DFT-PBEsol gives a Va<sub>N</sub><sup>0</sup> center (next to 3 Al and 3 Sc) in ordered Sc<sub>0.4</sub>In<sub>0.2</sub>Al<sub>0.4</sub>N (#166) (40-atom cell, from the pure elements) an energy of formation of 4.22 eV.
DFT (LDA) gives a neutral In-on-Sb antisite in zinc-blende InSb (F-43m) (32-atom cell, Sb-rich) an energy of formation of 1.15 eV.
DFT (LDA) gives a Sn<sub>i</sub><sup>0</sup> center in ordered Sn<sub>0.5</sub>Si<sub>2.5</sub>N<sub>4</sub> (#6) (28-atom cell, from the pure elements) (remark: doubtful: it includes the strain energy of another functional's geometry) an energy of formation of 3.86 eV.
DFT-PBE predicts that a neutral Mo vacancy in HfMoN2 (P-6m2) (36-atom cell, from the pure elements) has an energy of formation of -0.83 eV.
SevenNet-0 (machine-learned potential) predicts that a Va<sub>O</sub><sup>0</sup> center in Hf<sub>2</sub>CO (#166) (28-atom cell, from the pure elements) has an energy of formation of 4.05 eV.
LAK predicts that a Cu<sub>i</sub><sup>0</sup> center in SnZrBa<sub>2</sub>O<sub>6</sub> (#87) (30-atom cell, from the pure elements) (remark: doubtful: it includes the strain energy of another functional's geometry) has an energy of formation of 5.68 eV.
MACE-MPA-0+D3(BJ) (machine-learned potential) gives a neutral Li interstitial in SnTi2O6 (C2) (36-atom cell, from the pure elements) an energy of formation of -2.44 eV.
MACE-MPA-0 (machine-learned potential) gives a Li<sub>i</sub><sup>0</sup> center in Ag<sub>2</sub>Ba<sub>2</sub>CS (#187) (24-atom cell, from the pure elements) an energy of formation of 0.91 eV.
DFT (LDA) gives a neutral Mo-on-Hf antisite in HfMo2 (Fd-3m) (24-atom cell, Mo-rich) (remark: doubtful: it includes the strain energy of another functional's geometry) an energy of formation of 1.51 eV.
RPBE gives a neutral Li interstitial in willemite-II Si3N4 (I-43d) (28-atom cell, N-rich) (remark: doubtful: it includes the strain energy of another functional's geometry) an energy of formation of 4.74 eV.
DFT-PBEsol predicts that a Re<sub>W</sub><sup>0</sup> center in ReW<sub>3</sub> (#223) (32-atom cell, Re-rich) has an energy of formation of 0.21 eV.
DFT-PBE gives an Y<sub>i</sub><sup>0</sup> center in PbYPSe (#123) (32-atom cell, from the pure elements) an energy of formation of 1.92 eV.
DFT-PBEsol predicts that a neutral V vacancy in a sheet of VOCl (24-atom cell, from the pure elements) has an energy of formation of 1.66 eV.
r2SCAN+rVV10 predicts that a neutral Sb-on-S antisite in paraelectric SbSI (Pnma) (24-atom cell, from the pure elements) (remark: doubtful: it includes the strain energy of another functional's geometry) has an energy of formation of 1.84 eV.
MACE-MPA-0 (machine-learned potential) predicts that a Va<sub>Ti</sub><sup>0</sup> center in A15 AuTi<sub>3</sub> (32-atom cell, Ti-rich) has an energy of formation of 2.14 eV.
PET-MAD-S 1.6+D3(BJ) (machine-learned potential) gives a neutral Se interstitial in Se (P3121) (27-atom cell, from the pure elements) (remark: doubtful: it relaxed to a cell whose proportions differ from the given one's by over 8%) an energy of formation of 0.76 eV.
r2SCAN+rVV10 gives a Va<sub>Ga</sub><sup>0</sup> center (site 1 of 2) in Sc<sub>2</sub>GaN<sub>3</sub> (#156) (36-atom cell, from the pure elements) (remark: doubtful: it includes the strain energy of another functional's geometry) an energy of formation of 6.45 eV.
PET-OMat-S (machine-learned potential) predicts that a Va<sub>Sb</sub><sup>0</sup> center in rock-salt LaSb (#225) (32-atom cell, Sb-rich) has an energy of formation of 2.66 eV.
DFT-PBE gives a Te<sub>P</sub><sup>0</sup> center in a sheet of ZrTiPTe<sub>2</sub> (35-atom cell, from the pure elements) (remark: doubtful: it includes the strain energy of another functional's geometry) an energy of formation of 1.63 eV.
r2SCAN+D4 gives a Va<sub>Ga</sub><sup>0</sup> center in Ga<sub>2</sub>La (#191) (24-atom cell, Ga-rich) (remark: doubtful: it includes the strain energy of another functional's geometry) an energy of formation of 2.25 eV.
SevenNet-l3i5 (machine-learned potential) predicts that a Va<sub>O</sub><sup>0</sup> center (next to 1 Cd and 3 Ga) in ordered Mg<sub>0.5</sub>Cd<sub>0.5</sub>Ga<sub>2</sub>O<sub>4</sub> (#216) (28-atom cell, from the pure elements) has an energy of formation of 4.08 eV.
MACE-MPA-0 (machine-learned potential) predicts that a Sb<sub>i</sub><sup>0</sup> center in ordered In<sub>0.5</sub>Ga<sub>0.25</sub>Al<sub>0.25</sub>Sb (#6) (32-atom cell, from the pure elements) has an energy of formation of 2.01 eV.
PET-OMAD-S (machine-learned potential) gives a Ge<sub>Ta</sub><sup>0</sup> center in A15 Ta<sub>3</sub>Ge (#223) (32-atom cell, Ta-rich) an energy of formation of 1.34 eV.
PET-OMAD-S (machine-learned potential) gives a W<sub>Ta</sub><sup>0</sup> center in TaWS<sub>2</sub>Se<sub>2</sub> (#156) (24-atom cell, from the pure elements) (remark: doubtful: it includes the strain energy of another functional's geometry) an energy of formation of 0.64 eV.